Crystal & Symmetry & Functional & ρ$_{calc}$ [g/cm^3] & Energy above the lowest-energy combination of other phases [meV per atom] \\
\hline
niobium dioxychloride (NbO$_{2}$Cl) & P2$_{1}$/m & r2SCAN+D4 & 3.60 & 16 \\